Simulation summary

| Crystal | System | Theory | Remark | Result |
|---|---|---|---|---|
| Hf(NEtMe)4 adsorbed on α-cristobalite SiO2(101) with 2.4 OSiMe3 and 2.4 OH per nm² | coverage 0.61 per nm², intact | r2SCAN+rVV10 | one of several forms of this termination | total Bader charge summed over the adsorbate atoms, net of nuclear charge 0.01 e; vacuum level shift upon adsorption 0.08 eV |
| P(OMe)3 adsorbed on bare Cu(111) | coverage 1.14 per nm², intact | r2SCAN+rVV10 | - | total Bader charge summed over the adsorbate atoms, net of nuclear charge 0.09 e; Δφ upon adsorption -1.52 eV |